First-principles data

formula, symmetry, case, method, remark, result
ScInGa2O6, R3, shear strain of +3% between the [1-100] and [11-20] directions, PBEsol, doubtful, directionally averaged hole effective mass (harmonic mean) 1.838 m0
In2AlP2Sb, Imm2, (001) plane strained biaxially by -2%, PBEsol, -, average volume per atom 26 Å3/atom
YAgOSe, R3m, under 4 GPa pressure, r2SCAN, -, theoretical smallest direct gap 1.128 eV
AlB3N2Sb2, R3m, -, MACE-MPA-0 (machine-learned potential), doubtful: it relaxed to a cell whose proportions differ from the given one's by over 8%; without LO-TO splitting, highest-frequency Γ mode without LO–TO splitting 867 1/cm
PbCdSeTe, R3m, +1.5% uniaxial strain parallel to [11-20], SevenNet-0 (machine-learned potential), -, average volume per atom 29 Å3/atom
NbMo3S7Se, P3m1, at 2 GPa, LDA, -, DOS within ~0.4 eV of EF 0.198 states/eV per atom
Ge3C, Pmn21, -, r²SCAN+rVV10, doubtful: it includes the strain energy of another functional's geometry, enthalpy of formation 0.4 eV atom⁻¹
Ga3AsSb2, I-4m2, "+2.4% uniaxial strain along [001], other dimensions held", r2SCAN, "doubtful: differences from other cells or methods may come from unequal k-meshes, smearings or other settings; without LO-TO splitting", highest-frequency Γ mode without LO–TO splitting 237 1/cm